Computed values

Q: What does PBEsol+U give for BaSrCrNbO₆ in F4̄3m, #216 (remark: not the ground state; doubtful: the cell and its end members may not have kept one structure)?
A: The energy of mixing from Ba2CrNbO6 and Sr2CrNbO6 in the Fm-3m structure is 6.293 meV/atom.